Simulation summary

When Se8 Ti5 in C2/m, No. 12 is calculated with r2SCAN meta-GGA, the states at the Fermi level per eV per atom of its element (Ti 3d) is 0.88 and the states at the Fermi level per eV per atom of its element (Se 4p) is 0.071. When Ba3 Fe1 S5 in Pnma, No. 62 is calculated with r2SCAN+rVV10, the states at the Fermi level per eV per atom of its element (Ba 5d) is 0.036, the states at the Fermi level per eV per atom of its element (Fe 3d) is 0.31 and the states at the Fermi level per eV per atom of its element (S 3p) is 0.33. When PtAu15 in P-6m2 is calculated with r2SCAN meta-GGA, the states at the Fermi level per eV per atom of its element (Pt 5d) is 0.42 and the states at the Fermi level per eV per atom of its element (Au 5d) is 0.11. When Co4 Ni8 Pt1 in C2/m, No. 12 is calculated with r2SCAN meta-GGA, the states at the Fermi level per eV per atom of its element (Co 3d) is 0.99, the states at the Fermi level per eV per atom of its element (Ni 3d) is 0.87 and the states at the Fermi level per eV per atom of its element (Pt 5d) is 0.53. We ran r2SCAN+rVV10 on Bi1 P2 Y3 in P-3m1, No. 164 and found that its states at the Fermi level per eV per atom of its element (Y 4d) is 0.31, its states at the Fermi level per eV per atom of its element (Bi 6s) is 0.002, its states at the Fermi level per eV per atom of its element (Bi 6p) is 0.42 and its states at the Fermi level per eV per atom of its element (P 3p) is 0.057. When Ca1 Sb2 Sn1 in I4/mcm, No. 140 is calculated with r2SCAN+rVV10, the states at the Fermi level per eV per atom of its element (Ca 3d) is 0.10, the states at the Fermi level per eV per atom of its element (Sn 5s) is 0.079, the states at the Fermi level per eV per atom of its element (Sn 5p) is 0.073, the states at the Fermi level per eV per atom of its element (Sb 5s) is 0.012 and the states at the Fermi level per eV per atom of its element (Sb 5p) is 0.26. We ran r2SCAN meta-GGA on Al3 Pt1 Zr2 in P6_3/mmc, No. 194 and found that its states at the Fermi level per eV per atom of its element (Zr 4d) is 1.09, its states at the Fermi level per eV per atom of its element (Pt 5d) is 0.28 and its states at the Fermi level per eV per atom of its element (Al 3p) is 0.20. We ran r2SCAN meta-GGA on Ba1 Ca1 Mg17 in R3m, No. 160 and found that its states at the Fermi level per eV per atom of its element (Ba 5d) is 1.30 and its states at the Fermi level per eV per atom of its element (Ca 3d) is 0.86. When Hf1 Pd5 Pt6 in P2/m, No. 10 is calculated with r2SCAN meta-GGA, the states at the Fermi level per eV per atom of its element (Hf 5d) is 0.18, the states at the Fermi level per eV per atom of its element (Pd 4d) is 1.10 and the states at the Fermi level per eV per atom of its element (Pt 5d) is 1.21. When MnVSe4 in C2/m is calculated with r2SCAN+rVV10, the states at the Fermi level per eV per atom of its element (Mn 3d) is 0.095, the states at the Fermi level per eV per atom of its element (V 3d) is 0.75 and the states at the Fermi level per eV per atom of its element (Se 4p) is 0.24. When Ni2 Sb1 Sn1 in P-6m2, No. 187 is calculated with r2SCAN meta-GGA, the states at the Fermi level per eV per atom of its element (Ni 3d) is 0.55, the states at the Fermi level per eV per atom of its element (Sn 5s) is 0.053, the states at the Fermi level per eV per atom of its element (Sn 5p) is 0.27, the states at the Fermi level per eV per atom of its element (Sb 5s) is 0.039 and the states at the Fermi level per eV per atom of its element (Sb 5p) is 0.39. We ran r2SCAN meta-GGA on In2 Ni2 Sc1 in P4/nmm, No. 129 and found that its states at the Fermi level per eV per atom of its element (Sc 3d) is 0.85, its states at the Fermi level per eV per atom of its element (Ni 3d) is 0.45, its states at the Fermi level per eV per atom of its element (In 5s) is 0.039 and its states at the Fermi level per eV per atom of its element (In 5p) is 0.40. We ran r2SCAN meta-GGA on Cu6 Se8 Ti1 V1 in P-4m2, No. 115 and found that its states at the Fermi level per eV per atom of its element (Cu 3d) is 0.58, its states at the Fermi level per eV per atom of its element (Ti 3d) is 0.47, its states at the Fermi level per eV per atom of its element (V 3d) is 0.33 and its states at the Fermi level per eV per atom of its element (Se 4p) is 0.57. We ran r2SCAN meta-GGA on Co1 La2 Mg4 Pd1 in Amm2, No. 38 and found that its states at the Fermi level per eV per atom of its element (La 5d) is 0.93, its states at the Fermi level per eV per atom of its element (La 4f) is 0.10, its states at the Fermi level per eV per atom of its element (Co 3d) is 0.49 and its states at the Fermi level per eV per atom of its element (Pd 4d) is 0.090. We ran r2SCAN meta-GGA on Fe2 Ge1 Sc6 in Immm, No. 71 and found that its states at the Fermi level per eV per atom of its element (Sc 3d) is 0.69, its states at the Fermi level per eV per atom of its element (Fe 3d) is 0.59, its states at the Fermi level per eV per atom of its element (Ge 4s) is 0.014 and its states at the Fermi level per eV per atom of its element (Ge 4p) is 0.087. When Ag2 Cu1 Zn1 in P4mm, No. 99 is calculated with r2SCAN meta-GGA, the states at the Fermi level per eV per atom of its element (Cu 3d) is 0.081, the states at the Fermi level per eV per atom of its element (Ag 4d) is 0.040 and the states at the Fermi level per eV per atom of its element (Zn 3d) is 0.006. When palladium monosilicide (PdSi) in P4/nmm, No. 129 is calculated with r2SCAN meta-GGA, the states at the Fermi level per eV per atom of its element (Pd 4d) is 0.15 and the states at the Fermi level per eV per atom of its element (Si 3p) is 0.22. When Mg6NiRh2 in P42/mnm is calculated with r2SCAN meta-GGA, the states at the Fermi level per eV per atom of its element (Ni 3d) is 0.73 and the states at the Fermi level per eV per atom of its element (Rh 4d) is 0.53. We ran r2SCAN meta-GGA on Au1 Cu1 Ti1 in I4mm, No. 107 and found that its states at the Fermi level per eV per atom of its element (Ti 3d) is 0.83, its states at the Fermi level per eV per atom of its element (Cu 3d) is 0.052 and its states at the Fermi level per eV per atom of its element (Au 5d) is 0.046. When As4 Hf3 Ni3 Pd1 in Pm, No. 6 is calculated with r2SCAN meta-GGA, the states at the Fermi level per eV per atom of its element (Hf 5d) is 0.18, the states at the Fermi level per eV per atom of its element (Ni 3d) is 0.14, the states at the Fermi level per eV per atom of its element (Pd 4d) is 0.052, the states at the Fermi level per eV per atom of its element (As 4s) is 0.005 and the states at the Fermi level per eV per atom of its element (As 4p) is 0.055. When Cu1 Pd5 Pt2 in Immm, No. 71 is calculated with r2SCAN meta-GGA, the states at the Fermi level per eV per atom of its element (Pd 4d) is 1.63, the states at the Fermi level per eV per atom of its element (Pt 5d) is 1.64 and the states at the Fermi level per eV per atom of its element (Cu 3d) is 0.32. We ran r2SCAN meta-GGA on Hf2 N4 Nb1 Sc1 in P2/m, No. 10 and found that its states at the Fermi level per eV per atom of its element (Sc 3d) is 0.30, its states at the Fermi level per eV per atom of its element (Hf 5d) is 0.29, its states at the Fermi level per eV per atom of its element (Nb 4d) is 1.13 and its states at the Fermi level per eV per atom of its element (N 2p) is 0.11. We ran r2SCAN+U on Al2 Am1 Ce1 O6 in Imm2, No. 44 and found that its states at the Fermi level per eV per atom of its element (Ce 5d) is 0.003, its states at the Fermi level per eV per atom of its element (Ce 4f) is 1.99, its states at the Fermi level per eV per atom of its element (Al 3p) is 0.001, its states at the Fermi level per eV per atom of its element (Am 6d) is 0.016, its states at the Fermi level per eV per atom of its element (Am 5f) is 0.63 and its states at the Fermi level per eV per atom of its element (O 2p) is 0.015. When CsPb(CO3)2 in C2/c is calculated with r2SCAN meta-GGA, the states at the Fermi level per eV per atom of its element (Pb 6s) is 0.56, the states at the Fermi level per eV per atom of its element (Pb 6p) is 0.026, the states at the Fermi level per eV per atom of its element (C 2p) is 0.014 and the states at the Fermi level per eV per atom of its element (O 2p) is 0.28.